{"formula": "α-SiO2(0001) (quartz) with 9.7 geminal Si–OH groups per nm²", "case": "N atom (in C12H31N4W; bonded to H, 2 C and W; donating an H bond to O) of reacted W(NtBu)2(NMe2)2 (turned into C12H31N4W (with H from the slab, on O)), coverage = 0.70/nm2", "xc": "PBEsol ΔSCF on r2SCAN+rVV10 geometries", "remark": "not checked against measurements; other products may be lower", "core-level N 1s binding-energy shift (relative to N bonded to 2 C and W in gaseous W(NtBu)2(NMe2)2) [eV]": 1.74}